Calculated properties

CuPt-ordered InAlP2 in R3m, -1% uniaxial strain along [0001]; MACE-MPA-0 (machine-learned potential); volume per atom 23.4 Å³ per atom
quaternary Heusler SnNiCoMn; PBEsol+DMFT; maximum long-time d-shell magnetic moment in the paramagnetic phase 3.613 μ_B; largest instantaneous d-shell magnetic moment 3.748 μ_B
Al2SSe2 in #44, using the Ga2SSe2 cell parameters; MN12-SX; computed minimum direct energy gap 3.315 eV
NiSnF6 in R-3, -1% uniaxial strain along [0001]; MACE-MPA-0 (machine-learned potential); elastic strain energy 0.308 meV per atom; uniaxial stress (tension positive) -0.703 GPa
BeSiBi2 in #122; SCAN+rVV10 (remark: doubtful: the gap is so narrow that the bands may be inverted); CBM effective mass 0.14 mₑ
ZrNb3N4 in I4/mmm; SG4 (remark: doubtful: it includes the strain energy of another functional's geometry); ΔHf -1.32 eV/atom
η-Sn4Au in #68, -1.6% uniaxial deformation along [001]; HSE06; computed E_gap 0.00 eV
SnPt4Zr in #216; r2SCAN; ΔHf -0.56 eV/atom
WZnSe4 in #15; LDA (remark: doubtful: it includes the strain energy of another functional's geometry); ΔHf -0.12 eV/atom
RbCsSe in #216; r2SCAN; minimum optical phonon frequency ω_min at the Γ point (imaginary modes negative) 65.45 cm^-1; average lattice thermal conductivity at 300 K 1.078 W m-1 K-1; orientation-averaged phonon thermal conductivity at 300 K for isotopically pure material 1.080 W m-1 K-1
Al3Ag2Ti in #6; r2SCAN; electronic DOS in a window of about ±0.2 eV centered on the Fermi energy 0.350 states/eV per atom; direction-averaged Drude plasma frequency 4.545 eV; ρ0λ averaged over transport directions 16.27 10⁻¹⁶ Ω m²
LiYRhP in F-43m; LDA; ΔHf -0.84 eV/atom
AlYF6 in #225; r2SCAN; minimum optical phonon frequency ω_min at the Γ point (imaginary modes negative) -25.47 cm^-1; average ε∞ 1.887; isotropically averaged refractive index n(λ → ∞) 1.374; linear birefringence (e-ray index minus o-ray index) 0.000
SrBaTe2 in #123; r2SCAN; volume per atom 41.1 Å³ per atom
Al6AgTi in #123; rSCAN (remark: doubtful: it includes the strain energy of another functional's geometry); ΔHf -0.13 eV/atom
AlGaNP in #156, -2.25% uniaxial deformation along [11-20]; optB88-vdW; volume per atom 15.5 Å³ per atom
3C-aluminium nitride, (001) biaxial strain, ε = +1.5%; PBEsol; minimum optical phonon frequency ω_min at the Γ point (imaginary modes negative) 629.1 cm^-1; average lattice thermal conductivity at 300 K 266.6 W m-1 K-1; lattice thermal conductivity perpendicular to the c axis at 300 K 268.5 W m-1 K-1; lattice thermal conductivity κL along c at 300 K 262.8 W m-1 K-1; orientation-averaged phonon thermal conductivity at 300 K for isotopically pure material 267.0 W m-1 K-1; vs experiment: unstrained AlN (2H, P63mc): thermal conductivity = 2.85 W/(cm K); unstrained AlN (P63mc): thermal conductivity = 180 W/(m K) (ceramic, sintered); unstrained AlN (wurtzite, P63mc): thermal conductivity = 2.85 W/(cm K) (300 K, highest measured value)
CuAg in #141; r2SCAN+rVV10; electronic DOS in a window of about ±0.2 eV centered on the Fermi energy 0.270 states/eV per atom; mean magnitude of the group velocity on the Fermi surface 12.69 10⁵ m/s
alpha-diarsenic triselenide, -1% uniaxial deformation along [001]; rVV10; elastic strain energy 0.608 meV per atom; uniaxial stress (tension positive) -0.681 GPa
CaY2GeO6 in R-3; PBEsol; volume per atom 12.5 Å³ per atom
LaCo2GeSi in I4mm; HSE06; electronic DOS in a window of about ±0.2 eV centered on the Fermi energy 0.277 states/eV per atom
ZnCdMg4O6 in #164, -0.8% uniaxial deformation along [0001]; r2SCAN (remark: doubtful: the result may have an error that comes from the set-up or the analysis); average lattice thermal conductivity at 300 K 9.916 W m-1 K-1; lattice thermal conductivity κL along c at 300 K 5.857 W m-1 K-1; orientation-averaged phonon thermal conductivity at 300 K for isotopically pure material 10.26 W m-1 K-1
Bi2HgCdAs2 in #6; r2SCAN; volume per atom 27.4 Å³ per atom
MgHgS2 in I41/amd; r2SCAN; theoretical density 6.085 g/cc; average nearest-neighbor distance 2.630 angstrom; a-axis length 5.285 angstrom; lattice parameter c 11.29 angstrom; ⟨dNN⟩ (Hg site, 6-fold coordination) 2.775 angstrom